## CaBAs in C2/m, -1.2% biaxial strain in the (001) plane
DFT (PBEsol) results
density of states within about 0.2 eV of the Fermi level: 0.713 states/eV per atom
energy relative to the unstrained cell: 1.861 meV/atom
mean in-plane stress, positive in tension: -1.159 GPa

## AlRuLa₂O₆ in #225
SevenNet-l3i5 (machine-learned potential) results
energy of formation: -2.63 eV per atom

## RbAu5 in P6/mmm
r2SCAN meta-GGA results
density of states within about 0.2 eV of the Fermi level: 0.214 states/eV per atom

## Li₂CsCl₃ in #63
r2SCAN meta-GGA results
density: 2.626 g/cm³
mean distance to the nearest neighbour: 2.523 Å
lattice constant a: 9.602 Å
lattice constant b: 11.57 Å
lattice constant c: 5.765 Å
mean distance from the Li site to its 6 nearest neighbours: 2.517 Å

## ordered Si₀.₅Ge₀.₅ in #187, +1% uniaxial strain along [11-20]
Tersoff (force field) results
lowest optical phonon at the zone centre (negative if imaginary): 124.2 cm⁻¹

## MnWSb2 in P-3m1, at 3 GPa
DFT (PBEsol) results
volume: 18.9 Å³ per atom

## InAuO₂ in #166, -1% uniaxial strain along [11-20]
r2SCAN meta-GGA results
energy relative to the unstrained cell: 0.648 meV/atom
uniaxial stress, positive in tension: -1.389 GPa

## SrHg2As2 in P-3m1
DFT (PBEsol) results
density of states within about 0.2 eV of the Fermi level: 0.080 states/eV per atom